Simulation summary

free pair of neutral boron and nitrogen atoms, lowest electronic state obtained, classical binary collision, repulsive part of the potential only, energy in the centre-of-mass frame by scalar-relativistic LDA (remark: not checked against measurements) -> momentum-transfer cross section (at 100 eV) 1.10 Å², momentum-transfer cross section (at 300 eV) 0.494 Å², momentum-transfer cross section (at 1000 eV) 0.173 Å², momentum-transfer cross section (at 3000 eV) 0.0548 Å²
free pair of neutral sulfur and selenium atoms, lowest electronic state obtained, classical binary collision, repulsive part of the potential only, energy in the centre-of-mass frame by scalar-relativistic r2SCAN (remark: not checked against measurements) -> momentum-transfer cross section (at 100 eV) 3.66 Å², momentum-transfer cross section (at 300 eV) 2.12 Å², momentum-transfer cross section (at 1000 eV) 1.05 Å², momentum-transfer cross section (at 3000 eV) 0.500 Å²
an isolated pair of neutral Ne and Cl atoms, lowest electronic state found, classical scattering by the repulsive part of the potential, by centre-of-mass energy by scalar-relativistic LDA (remark: not checked against measurements) -> momentum-transfer cross section (at 100 eV) 2.28 Å², momentum-transfer cross section (at 300 eV) 1.30 Å², momentum-transfer cross section (at 1000 eV) 0.597 Å², momentum-transfer cross section (at 3000 eV) 0.237 Å²
free pair of neutral manganese and lanthanum atoms, lowest electronic state obtained, classical binary collision, repulsive part of the potential only, energy in the centre-of-mass frame by scalar-relativistic PBE0 (remark: not checked against measurements) -> momentum-transfer cross section (at 100 eV) 4.05 Å², momentum-transfer cross section (at 300 eV) 2.65 Å², momentum-transfer cross section (at 1000 eV) 1.49 Å², momentum-transfer cross section (at 3000 eV) 0.792 Å²
free pair of neutral magnesium and bromine atoms, lowest electronic state obtained, classical binary collision, repulsive part of the potential only, energy in the centre-of-mass frame by scalar-relativistic MP2 (remark: not checked against measurements; the basis may hold a barely bound electron too tightly) -> momentum-transfer cross section (at 300 eV) 1.87 Å², momentum-transfer cross section (at 1000 eV) 0.932 Å², momentum-transfer cross section (at 3000 eV) 0.423 Å²
an isolated pair of neutral F and Mn atoms, lowest electronic state found, classical scattering by the repulsive part of the potential, by centre-of-mass energy by scalar-relativistic CCSD(T) (remark: not checked against measurements) -> momentum-transfer cross section (at 100 eV) 2.20 Å², momentum-transfer cross section (at 300 eV) 1.24 Å², momentum-transfer cross section (at 1000 eV) 0.619 Å², momentum-transfer cross section (at 3000 eV) 0.271 Å²
free pair of neutral hydrogen and manganese atoms, lowest electronic state obtained, classical binary collision, repulsive part of the potential only, energy in the centre-of-mass frame by scalar-relativistic ωB97M-V (remark: not checked against measurements) -> momentum-transfer cross section (at 100 eV) 0.765 Å², momentum-transfer cross section (at 300 eV) 0.353 Å², momentum-transfer cross section (at 1000 eV) 0.119 Å², momentum-transfer cross section (at 3000 eV) 0.0335 Å²
free pair of neutral sodium and nickel atoms, lowest electronic state obtained, classical binary collision, repulsive part of the potential only, energy in the centre-of-mass frame by scalar-relativistic MP2 (remark: not checked against measurements; less sure, as one determinant describes the pair poorly) -> momentum-transfer cross section (at 100 eV) 2.67 Å², momentum-transfer cross section (at 300 eV) 1.55 Å², momentum-transfer cross section (at 1000 eV) 0.729 Å², momentum-transfer cross section (at 3000 eV) 0.338 Å²